First-principles data

When K2RbLaI6 (space group R3) is calculated with SevenNet-l3i5 (machine-learned potential) (remark: without LO-TO splitting), the highest phonon wavenumber at q = 0 (without LO–TO splitting) is 115 cm⁻¹.

We ran r2SCAN on InBiSe2 (space group R3m) (remark: without LO-TO splitting) and found that its highest phonon wavenumber at q = 0 (without LO–TO splitting) is 158 cm⁻¹.

When Pt3RhCu2Al6 (space group I4mm) ((001)-plane biaxial strain: +1%) is calculated with PBEsol (remark: without LO-TO splitting), the highest phonon wavenumber at q = 0 (without LO–TO splitting) is 344 cm⁻¹.

When NaSc2BiO6 (space group R3) (at 4 GPa) is calculated with PBEsol (remark: without LO-TO splitting), the highest phonon wavenumber at q = 0 (without LO–TO splitting) is 665 cm⁻¹.

We ran r2SCAN on Li2BiSbSe4 (space group P2/m) (remark: without LO-TO splitting) and found that its highest phonon wavenumber at q = 0 (without LO–TO splitting) is 234 cm⁻¹.

We ran r2SCAN on Al4NAs3 (space group Amm2) (+2% biaxial strain in the (010) plane) (remark: without LO-TO splitting) and found that its highest phonon wavenumber at q = 0 (without LO–TO splitting) is 555 cm⁻¹.

When In6PAs4Sb (space group P3m1) is calculated with GFN1-xTB (tight binding) (remark: without LO-TO splitting), the highest phonon wavenumber at q = 0 (without LO–TO splitting) is 325 cm⁻¹.

We ran r2SCAN on Sr2Se3 (space group I41md) (remark: without LO-TO splitting) and found that its highest phonon wavenumber at q = 0 (without LO–TO splitting) is 261 cm⁻¹.

We ran PBEsol on MgScAuPt (space group P4mm) (remark: without LO-TO splitting) and found that its highest phonon wavenumber at q = 0 (without LO–TO splitting) is 298 cm⁻¹.

When LuLiSSe (space group R-3m) is calculated with PET-OMAD-S (machine-learned potential) (remark: without LO-TO splitting), the highest phonon wavenumber at q = 0 (without LO–TO splitting) is 318 cm⁻¹.

We ran PBEsol on InGa5P3Sb3 (space group P3m1) (remark: without LO-TO splitting) and found that its highest phonon wavenumber at q = 0 (without LO–TO splitting) is 347 cm⁻¹.

When W2Ta (space group Cmmm) is calculated with PET-OMat-S (machine-learned potential) (remark: without LO-TO splitting), the highest phonon wavenumber at q = 0 (without LO–TO splitting) is 201 cm⁻¹.